Cl5CoK3 in I4/mcm, no. 140
functional: r2SCAN+U+rVV10 shifted to the HSE06 gap
refractive index for 589 nm light polarised normal to the c axis: 1.65
refractive index for 589 nm light polarised parallel to the c-axis: 1.66